## hydroxyl-terminated monoclinic HfO2(-111) with 2.3 terminal and 2.3 bridged OH per nm², band of the bend of OH bonded to two Hf (the highest in wavenumber of 7 such; one mode per cell) at the reacting site before the step O-H* + O-Hf(OH)3* → (O)2Hf(OH)2* + H2O (earlier: HfCl4 binds at O-H and loses Cl as HCl, then H2O replaces the grafted group's Cl with OH, releasing HCl (three times)), in-plane cell area of 1.3 nm²
GGA-PBEsol results
remark: not checked against measurements
infrared intensity per cell for polarization perpendicular to the surface: 0.3 km/mol

## AlN(10-10) fully covered with Al–NH2 and N–H groups (one adsorbate per top-layer Al or N), band of the symmetric N-H stretch of hydrogen-bonded NH2 bonded to Al and Hf (one mode per cell) at the reacting site after the step N-H* + N-Hf(NH2)3* → (N)2Hf(NH2)2* + NH3 (earlier: HfCl4 binds at N-H and loses Cl as HCl, then NH3 replaces the grafted group's Cl with NH2, releasing HCl (three times)), in-plane cell area of 0.9 nm²
rev-vdW-DF2 results
remark: not checked against measurements; the product may have lower forms
infrared intensity per cell for polarization perpendicular to the surface: 0.1 km/mol

## NH2/H-terminated Si(100)-(2×1) (one of each per dimer, all NH2 on the same side of the dimer row), band of the rock of NH2 bonded to Si (3 modes per cell) at the reacting site before the step N-H* + SiMe3(NMe2) → N-SiMe3* + HNMe2, in-plane cell area of 1.2 nm²
rev-vdW-DF2 results
remark: not checked against measurements
infrared intensity per cell for polarization perpendicular to the surface: 0.2 km/mol

## OH-terminated α-cristobalite SiO2(101) with 4.9 single Si-OH groups per nm², band of the O-H stretch of OH bonded to Si (one mode per cell) at the reacting site before the step O-SiMe3* + MoO2Cl2 → O-MoO2Cl* + SiMe3Cl (earlier: SiMe3(NMe2) binds at O-H and loses NMe2 as HNMe2), in-plane cell area of 1.6 nm²
r2SCAN+rVV10 results
remark: not checked against measurements
infrared intensity per cell for polarization perpendicular to the surface: 31 km/mol